Calculated properties

Calculations on H2TeAsF5 [P21] with G0W0+BSE (remark: doubtful: the cells may differ in a second way, such as a distortion that only some of them made, so their differences needn't come from the stated change) yield an E_b (lowest direct exciton) of 1.967 eV, an excitation energy of the lowest-lying bright excitonic state of 4.902 eV and a refractive index n at 589 nm with electron-hole interaction of 1.623. Calculations on NbRh2Cu3Al2 [P3m1, no. 156] with DFT-PBEsol yield a density of states within about 0.2 eV of the Fermi energy of 0.506 states/eV per atom. With DFT (r2SCAN), we obtain for TaNb2Cr2N5 [Imm2, no. 44] (at 5 GPa) a magnetic moment of 0.51 μB per atom. With DFT-PBEsol, we obtain for Pb3SnS4 [C2/c, no. 15] (-0.5% uniaxial strain along [001]) a V/N of 25.1 Å3/atom.